Pb3Hg5S8 (P3m1) / DFT-HSE06 / computed band gap 0.91 eV
CsSrH3 (Pm-3m), +2% [001] uniaxial strain / DFT (LDA) / computed band gap 2.31 eV